Calculated properties

## clean W(100), one impact of a neutral 15 eV He atom, incident along the normal, on a line that passes 1.29 Å from W at the top and 1.64 Å from W at the top, slab at 0 K, depths below the host's highest atom, negative above it
r²SCAN molecular dynamics results
remark: one trajectory, not a mean
slab KE at t = 100.8 fs: 1.13 eV